Computed values

| Compound | System | Method | Remark | Result |
|---|---|---|---|---|
| regular O atom near the interface of Al2O3 on cation-terminated In0.5Ga0.5As(001) | 1.0 Å into the amorphous Al2O3 from interface 1, the upper cation-terminated (001) face of In0.5Ga0.5As against Al2O3, total charge +1, reaction: H in a bond of the channel → H on the interface's O | r2SCAN | one path at one site in one model; not checked against measurements | ΔE‡ (forward) 0.29 eV; reverse reaction barrier 1.32 eV; reaction energy -1.03 eV |
| an N dangling bond (backed by two Si) near the interface of nitrided SiO2 on Si(110) | 0.3 Å into the amorphous SiO2 from interface 2, total charge 0, reaction: N-H + H′2 → N-H′ + HH′ | RPBE | one path at one site in one model; the same calculation in HSE06 missed its lab check | ΔE‡ (forward) 3.21 eV; reverse reaction barrier 3.21 eV; reaction energy 0.00 eV |
| a Si dangling bond (backed by three C) near the interface of nitrided SiO2 on the polar faces of 4H-SiC | 0.7 Å into the 4H-SiC from interface 1, the Si face, (0001), of 4H-SiC against nitrided SiO2, total charge 0, reaction: Si• + HCl → Si-Cl + H | RPBE | one path at one site in one model; not checked against measurements | ΔE‡ (forward) 0.27 eV; reverse reaction barrier 0.39 eV; reaction energy -0.12 eV |
| O vacancy near the interface of SiO<sub>2</sub> on Si<sub>0.5</sub>Ge<sub>0.5</sub>(001) at the in-plane lattice constant of Si | 0.9 Å into the Si0.5Ge0.5 from interface 1, total charge 0, reaction: Si-Si + H2O → Si-OH + H-Si | r2SCAN+rVV10 | one path at one site in one model; the bonds that change differ from those named; the reactants have a lower arrangement; not checked against measurements | ΔE‡ (forward) 0.32 eV; reaction energy -1.17 eV |
| Si dangling bond backed by two Si and one Ge near the SiO<sub>2</sub>/Si<sub>0.75</sub>Ge<sub>0.25</sub>(110) interface, with the Si<sub>0.75</sub>Ge<sub>0.25</sub> strained to Si | 0.8 Å into the Si0.75Ge0.25 from interface 2, total charge +1, reaction: Si-H + H in a bond of the channel → bare Si + H2 | HISS | one path at one site in one model; an end point may not be fully relaxed; more than one step, with one saddle converged; the reactants have a lower arrangement; the same calculation in HSE06 missed its lab check | ΔE‡ (forward) 0.76 eV |
| an O vacancy near the interface of HfSiO4 on Si(001) | 7.1 Å into the amorphous HfSiO4 from interface 1, the upper (001) face of Si against HfSiO4, total charge 0, reaction: the O vacancy + H2 → 2 H on its cations | r2SCAN+rVV10 | one path at one site in one model; not checked against measurements | ΔE‡ (forward) 0.65 eV; reverse reaction barrier 1.12 eV; reaction energy -0.48 eV |
| an As dangling bond (backed by two Ga and one Al) near the interface of Al2O3 on As-terminated GaAs(001) | 1.0 Å into the GaAs from interface 2, the lower As-terminated (001) face of GaAs against Al2O3, total charge +1, reaction: among the atoms of As-H, a step that breaks As-H and forms As-H and As-As | HSE06 | one path at one site in one model; a more direct path may be much lower; not checked against measurements | ΔE‡ (forward) 1.03 eV |
| an N vacancy near the interface of Al2SiO5 on GaN(0001) | 4.1 Å into the GaN from interface 1, the Ga face, (0001), of GaN against Al2SiO5, total charge +1, reaction: the N vacancy + H2 → 2 H on its cations | HSE06 | one path at one site in one model; the H2 is bound to the site; the climb out of an intermediate well exceeds this barrier; more than one step, with one saddle converged; not checked against measurements | ΔE‡ (forward) 0.06 eV |
| an O vacancy near the interface of GeO2 on Ge(001) | 1.9 Å into the amorphous GeO2 from interface 1, total charge +1, reaction: Ge-H-Ge → Ge-Ge + H on a nearby anion | r2SCAN | one path at one site in one model; not checked against measurements | ΔE‡ (forward) 1.58 eV |
| Si dangling bond back-bonded to three Si atoms near the HfO<sub>2</sub>/Si(001) interface | 0.7 Å into the Si from interface 2, the lower (001) face of Si against HfO2, total charge 0, reaction: Si-H + H2O → Si-OH + H2 | r2SCAN | one path at one site in one model; an end point may not be fully relaxed; more than one step, with one saddle converged; not checked against measurements | ΔE‡ (forward) 0.75 eV |